Within DFT-r2SCAN, Fe on Zr's site in ZrO2 (P42/nmc) is found to have a m_loc(Fe), q = -1, PAW-sphere projection of 4.11 Bohr magnetons and a m_loc(Fe), q = -2, PAW-sphere projection of 3.63 Bohr magnetons. the gas-phase dissociation Ru(vtms)(CO)4 → Ru(CO)4 + SiMe3(vinyl) (vtms: vinyltrimethylsilane) was studied in ωB97M-V//ωB97X-D3(BJ) (remark: not checked against measurements), where its bond dissociation energy (BDE) at 0 K equals 1.31 eV. The reaction AsH2* → AsH* + H* (decomposition of an adsorbed fragment; the group's H moves to a surface Ge atom that is three or more bonds from its site, and its As atom bonds to a surface Ge atom that is two bonds from its site) at the two atoms of one dimer (Ge-AsH2 and Ge-H) on otherwise adsorbate-free Ge(001)-(2×1) (in-plane supercell area 2.56 nm²) was studied in HSE06-D3(BJ)//r2SCAN+rVV10 (remark: not checked against measurements), where its best-site reaction energy to the product, among the sites sampled equals -0.20 eV. the intermediate in the aqueous cleavage of the Si-O bond of Si(OH)3-OGe(OH)3 (a cluster model of SiGe's oxide) by F⁻ with NH4⁺ (3 further explicit waters, etchant at 1 mol/L, its parts already together, associative path; at this point: adduct) was studied in ωB97M-V/SMD//B3LYP-D4, where its Wiberg bond index of the Si–O bond to the leaving group equals 0.54, its IAO-derived charge of the silicon center equals 1.91 e, its net atomic charge of the leaving O from IAO population analysis equals -0.98 e and its Wiberg bond order (WBO) of the new silicon–fluorine bond equals 0.48. vacant O site in amorphous In–Sn oxide (In:Sn = 5:1) (site-averaged, Fermi level at the conduction band minimum (n-type limit), ½O2 reference) was studied in DD-PBE0 (remark: a learned potential made the glass; not checked against measurements; some of its traps are shallow in r2SCAN, and may ionise in a larger cell; at some sites another trap is over 1 eV lower), where its E_form, charge state 0 equals 3.31 eV. An O atom (bonded to 1 H at 0.98 Å and 2 Hf at 2.22 to 2.40 Å; bonded to the added H; 0.7 Å into the amorphous InGa3Zn2O8 from the interface) at interstitial H (charge +1; 0.9 Å into the amorphous InGa3Zn2O8 from the interface) in a stack of amorphous HfO2 on amorphous InGa3Zn2O8 was studied in HSE06 ΔSCF (remark: atoms' shifts narrowly missed their lab check; one small model of the interface), where its E_B(O 1s, with defect) − E_B(O 1s, same atom without defect) equals 1.70 eV. Within RPBE//rev-vdW-DF2, the reaction ScCp2Cl* → ScCpCl* + (Cp)* on Al/Sc-terminated Al3Sc(111) precovered with 15.3 Al per nm² (slab cell with a surface area of 2.03 nm²) (remark: the surface itself rearranges; the layer rearranges into a higher form than its reference, and a lower one may exist; only an estimate, as no saddle converged; DFT didn't follow the whole path) is found to have an activation energy from the adsorbed reactant of 1.35 eV and an E_TS relative to the gas-phase reactant of 0.86 eV. Within LAK on r2SCAN geometries, the 4H polytype of SiC (P6₃mc) in which titanium occupies 1.56% of the carbon sites (7.6×10²⁰ dopants per cm³) (neutral dopant in a periodic supercell, quasi-cubic site with 4 Si neighbors, undoped r2SCAN lattice parameters, C_s site symmetry, without SOC) (remark: not checked against measurements) is found to have a calculated second in-gap impurity band from the bottom, centroid E − E_VBM of 1.91 eV, a calculated E_min − E_VBM of the second-lowest impurity band in the gap of 1.80 eV, a calculated top of the next-to-lowest impurity band within the gap, referenced to the VBM of 1.98 eV, a filling fraction of the second-lowest in-gap impurity band of 100 %, a Ti-projected weight of the second-lowest impurity band within the bandgap of 48 % and a titanium-neighbour weight of the 2nd-lowest impurity band in the gap of 24 %. Within DFT-HSE06, a S-on-Te substitution in rhombohedral Bi2Te3 (Wyckoff site 6c, coordinated by 3 Bi and 2 Te at an average distance of 3.36 Å, chemical potentials set to those of the pure elements) (remark: not checked against measurements) is found to have a defect formation energy at mid-gap of 0.07 eV, a most stable charge state with the Fermi level at midgap of 0.00 e and a ΔE_f(q = 0) with the Fermi energy at the VBM of 0.07 eV. Within B3LYP-D4/C-PCM, the first transition state in the aqueous cleavage of the Si-O bond of Si(NH2)3-OSiH3 (a cluster model of silicon oxynitride) by H3PO4 with H3O⁺ (3 further explicit waters, etchant at 1 mol/L, its parts already together, associative path; at this point: Si-O forms) is found to have a length of the Si–O bond to the leaving group of 1.592 Å, a modulus of the imaginary frequency ω_i of 48 cm-1, a Si-O distance (forming bond) of 2.926 Å and an angle between the forming bond and the leaving-group bond of 171 degrees. Within PBEsol on HSE06 geometries, a C-on-O substitution adjacent to a La-on-Hf substitution in HfZrO4 (Pc, No. 7) (polar orthorhombic phase, Hf and Zr in alternate (001) planes, charge 0, spin 1/2, on the O site with 2 Hf and 2 Zr at a mean 2.19 Å, about C1 symmetry, nucleus: O with 2 Hf at 2.13 to 2.24 Å and 2 Zr at 2.17 to 2.41 Å, 2.55 Å from the atom with the most spin) (remark: this charge is never the stable one) is found to have an isotropic hyperfine interaction with the oxygen-17 nucleus of -13.6 MHz, an A_dip(¹⁷O) (A∥ = A_iso + 2A_dip) of -7.39 MHz, an e²qQ/h for ¹⁷O of -0.94 MHz and a local spin population from Voronoi analysis of 0.049 electrons. Within DFT-r2SCAN, K diffusion by exchange with a vacancy in Ti3SiC2 (P63/mmc, No. 194) (Si-site substitutional–vacancy pair, vacancy also on the Si site) (remark: this method missed its lab check) is found to have an extrinsic diffusion activation energy (fixed vacancy concentration) of 0.92 eV.